{"formula": "Mg₆VMn₃Fe₅H₃₀", "sg": "P1, #1", "case": "Va_Mn⁰ defect", "xc": "r2SCAN", "change in net magnetic moment per vacancy [μB]": -7}
{"formula": "LuSc22MoSe24S24", "sg": "P1", "xc": "r2SCAN", "net magnetic moment μ [μ_B/atom]": 0.00}
{"formula": "Zr₃SiO₈", "sg": "I-42m, #121", "xc": "an optimally tuned hybrid (PBE-based)", "tuned short-range Fock exchange fraction α [%]": 24.5, "mean-square spread of the Wannier orbital chosen for optimal tuning [Å²]": 1.17}
{"formula": "Li₂Ni₃₁O₃₂", "sg": "R-3m, #166", "case": "carriers: holes", "xc": "HSE06", "remark": "without spin-orbit coupling", "hole mass m_h along the lowest-mass direction with the HSE06 hybrid functional [m_0]": 1.20, "m_h* in the heaviest direction (HSE06) [m_0]": 1.69, "assured valence-band density of states effective mass at the HSE06 level [m_0]": 1.24, "valence band complexity factor N_v*K* from HSE06": 0.8, "assured hole complexity factor calculated with the HSE06 hybrid functional": 0.8, "min[E_VB1(k) − E_VB2(k)] for the top two valence bands near the VBM (HSE06) [eV]": 0.03}
{"formula": "Ti₇Ta₂Sn₂C₆As₂", "sg": "P2/m, #10", "xc": "r2SCAN", "elongation of the equilibrium morphology": 1.08, "Wulff shape flatness": 2.49, "percentage of total facet area from the dominant form in the equilibrium morphology [%]": 58, "weighted surface energy γ̄ (Wulff shape) [J/m^2]": 1.14, "5 nm particle formation energy [eV/atom]": -0.726, "sphericity of the equilibrium crystal shape": 0.74}
{"formula": "Li₂HgAl₂S₅", "sg": "C222₁, #20", "xc": "r2SCAN", "net magnetic moment μ [μ_B/atom]": 0.00}
{"formula": "ZnAlCrS₄", "sg": "Imma, #74", "xc": "r2SCAN", "maximum local moment m_max [μB]": 2.75, "magnetisation μ_0M [T]": 0.00, "ferromagnetic stabilization energy relative to the lowest competing magnetic order [meV per magnetic atom]": -9}
{"formula": "(NH₄)₈(SeO₃I)(IO₄)₇", "sg": "P1, #1", "xc": "HSE06+D3", "cell volume per atom [Å^3/atom]": 11.4}
{"formula": "BaRuO₄", "sg": "I4₁/amd, #141", "xc": "r2SCAN", "maximum local moment m_max [μB]": 0.79, "magnetisation μ_0M [T]": 0.00, "ferromagnetic stabilization energy relative to the lowest competing magnetic order [meV per magnetic atom]": -13}
{"formula": "InTi₈Sn₇F₄₈", "sg": "Cmmm, #65", "xc": "HSE06", "computed direct band gap [eV]": 1.97, "computed band gap with SOC [eV]": 1.96}
{"formula": "La₃ZnInS₇", "sg": "P6₃, #173", "xc": "r²SCAN+rVV10", "net magnetic moment μ [μ_B/atom]": 0.00}
{"formula": "K₈Hg₂In₅VTe₁₆", "sg": "Cmm2, #35", "case": "Cuᵢ defect", "xc": "r²SCAN+rVV10", "binding energy (BE) of one additional Cu atom [eV]": 0.53, "relaxation volume of one Cu interstitial [Å3]": 12.9, "net cell magnetic moment change ΔM for one added Cu atom [μB]": 0.34}
{"formula": "NaY2Te4", "sg": "R-3m", "xc": "r²SCAN+rVV10", "cell volume per atom [Å^3/atom]": 32.7}
{"formula": "Ir₂Ga₂Sn", "sg": "Pbcn, #60", "xc": "r2SCAN", "formation enthalpy [eV/atom]": -0.39}
{"formula": "Sr4Sm4Ga3AlO16", "sg": "P1", "xc": "G₀W₀@r²SCAN", "remark": "4f levels left out", "computed E_g^QP (G₀W₀) [eV]": 6.15}
{"formula": "CoNi₃Ge₂Si₂", "sg": "Pmn2₁, #31", "xc": "r2SCAN", "compression modulus [GPa]": 173}
{"formula": "RbAgZrSeS₂", "sg": "P2₁/m, #11", "xc": "r2SCAN", "cell volume per atom [Å^3/atom]": 25.6}
{"formula": "Nb₂TeBr₃", "sg": "C2/m, #12", "xc": "r²SCAN+D4", "computed band-gap energy [eV]": 0.54}
{"formula": "Ti2ON", "sg": "P-62m", "xc": "r2SCAN", "cell volume per atom [Å^3/atom]": 10.4}
{"formula": "MgNiCuSn", "sg": "F-43m, #216", "case": "(110) slab", "xc": "r2SCAN", "remark": "on (110), next to Ni", "dissociation barrier of adsorbed H₂ (r2SCAN) [eV]": 0.00}
{"formula": "BeSc₂S₄", "sg": "Pnma, #62", "xc": "r2SCAN", "cell volume per atom [Å^3/atom]": 19.5}
{"formula": "marcasite-type CoSe₂", "case": "(120) slab, slab: large", "xc": "BEEF-vdW, on RPBE's structures", "BEEF-vdW oxygen adsorption energy E_ads [eV]": 1.59, "E_ads of OOH (BEEF-vdW) [eV]": 3.84, "ΔE_O* − ΔE_OOH* (BEEF-vdW) [eV]": -2.25}
{"formula": "YbSn", "sg": "P4/mmm, #123", "xc": "PBEsol", "formation enthalpy [eV/atom]": -0.69}
{"formula": "Gd2CrMo2O12", "sg": "Pba2", "case": "(110) surface, on: anion", "xc": "r2SCAN", "H adsorption energy at an anion site [eV]": -0.89}
{"formula": "BaAg₂As₂", "sg": "I4/mmm, #139", "xc": "r2SCAN", "crystallographic density D_x [g/cm3]": 7.06, "E_hull (compound itself excluded from the hull) [meV/atom]": 18, "D(E_F) [per eV per atom]": 0.32}
{"formula": "ordered BeGeAs₀.₅P₁.₅", "sg": "Pc, #7", "case": "(010) slab, slab: large", "xc": "the study of adsorption in HSE06+D4 (starting from r²SCAN's structures)", "E_ads of CO (HSE06+D4) [eV]": -0.85}
{"formula": "K₂Se₃S₂₂", "sg": "C2, #5", "xc": "r²SCAN+rVV10", "formation enthalpy [eV/atom]": -0.14}
{"formula": "BiSbClF₇", "sg": "P-1, #2", "xc": "HSE06", "computed direct band gap [eV]": 5.26, "crystallographic density D_x [g/cm3]": 3.52}
{"formula": "Mn2Ni3Si", "sg": "P63/mmc", "xc": "r2SCAN", "cell volume per atom [Å^3/atom]": 11.9}
{"formula": "TiAlSi", "sg": "P4/nmm", "xc": "r2SCAN", "crystallographic density D_x [g/cm3]": 3.55, "E_hull (compound itself excluded from the hull) [meV/atom]": 118, "cohesive energy E_c [eV/atom]": 4.76, "D(E_F) [per eV per atom]": 0.47}
{"formula": "LiBiZnO₂(SO₄)", "sg": "Pnma, #62", "xc": "PBEsol", "formation enthalpy [eV/atom]": -1.58}
{"formula": "LiYMgB₂N₄", "sg": "P2/m, #10", "xc": "r2SCAN", "cell volume per atom [Å^3/atom]": 12.6}